DFT results

Co2CsAs2 [I4/mmm] was studied in r2SCAN, where its heat of formation equals -0.37 eV per atom.